DFT results

Within HSE06+D3, monoclinic P2Se3 (space group C2/m) is found to have a volume of 22.8 Å³ per atom. tetragonal Co2CuAg4Al (space group P4mm) was studied in PBEsol, where its volume equals 14.1 Å³ per atom. TaNbSnO6 (space group C2) was studied in MACE-MPA-0 (machine-learned potential), where its volume equals 13.6 Å³ per atom. Within r²SCAN+rVV10, ZrCoGe (space group Pnma) is found to have a volume of 15.2 Å³ per atom. orthorhombic LaAgGa2In (space group F222) was studied in r2SCAN, where its volume equals 21.9 Å³ per atom. orthorhombic NiCuAl (space group Cmcm) was studied in LDA, where its volume equals 11.3 Å³ per atom. orthorhombic Nb3Co4Ge4 (space group Immm) was studied in HSE06, where its volume equals 13.6 Å³ per atom. Hf2CoSi2 (space group C2/m) was studied in PBEsol, where its volume equals 15.2 Å³ per atom. Within PBEsol, trigonal CoAl5 (space group P-3m1) is found to have a volume of 14.7 Å³ per atom. Within PET-OMAD-S (machine-learned potential), monoclinic BaLiCdGa2 (space group C2) is found to have a volume of 23.7 Å³ per atom. tetragonal CsCdAs (space group P4/nmm) was studied in HSE06, where its volume equals 32.4 Å³ per atom. Within PET-OMat-S (machine-learned potential), orthorhombic SrRhZn (space group Pnma) is found to have a volume of 21.7 Å³ per atom. Within PBEsol, hexagonal AlGaO3 (space group P6_1) is found to have a volume of 12.8 Å³ per atom. Within PET-OMAD-S (machine-learned potential), tetragonal LaTi2Rh2 (space group I4/mmm) is found to have a volume of 19.4 Å³ per atom. tetragonal MoWRh6Al4 (space group I4/mmm) was studied in LDA, where its volume equals 13.3 Å³ per atom. Within PBEsol, monoclinic Mg5Ag6Pb (space group C2/m) is found to have a volume of 18.5 Å³ per atom. monoclinic IrBiSe (space group P2_1/c) was studied in r2SCAN, where its volume equals 22.2 Å³ per atom. CaPtZn2 (space group R3m) was studied in PBEsol, where its volume equals 20.2 Å³ per atom. Within PBEsol, RbSb2Se4 (space group P-1) (remark: doubtful: it relaxed to a cell whose proportions differ from the given one's by over 8%) is found to have a volume of 28.8 Å³ per atom. tetragonal Y5Ru4Ga (space group P4/mmm) was studied in PET-OMAD-S (machine-learned potential), where its volume equals 19.6 Å³ per atom. Within r²SCAN+D3(BJ), orthorhombic LuAlLa6O2 (space group Pmma) is found to have a volume of 26.2 Å³ per atom. Cr3Si-type V3Ni was studied in r²SCAN+rVV10, where its volume equals 12.4 Å³ per atom. Within PET-OMat-S (machine-learned potential), Sc3Mn2CuPb3 (space group Amm2) is found to have a volume of 21.0 Å³ per atom. triclinic Cd2SnGePSb3 (space group P1) was studied in MS-PBEl, where its volume equals 30.9 Å³ per atom. tetragonal SrSnS2F (space group P4/nmm) was studied in PBEsol, where its volume equals 20.8 Å³ per atom. tetragonal CaFeIrP2 (space group I-4m2) was studied in PBEsol, where its volume equals 14.7 Å³ per atom. monoclinic Sr5CaSeTe5 (space group Cm) was studied in HSE06, where its volume equals 35.6 Å³ per atom. Within PBEsol, orthorhombic Ba2Si3 (space group Cmcm) is found to have a volume of 26.4 Å³ per atom. MgBeSe2 (space group Cm) was studied in PET-MAD-S 1.6+D3(BJ) (machine-learned potential), where its volume equals 21.0 Å³ per atom. orthorhombic K2TeI2Br2 (space group Fmmm) was studied in AM05, where its volume equals 41.2 Å³ per atom. triclinic Ge2ZnO2Cl2 (space group P-1) was studied in rev-vdW-DF2, where its volume equals 17.6 Å³ per atom. Within r2SCAN, tetragonal Ti2Ge (space group I4/mcm) is found to have a volume of 16.1 Å³ per atom.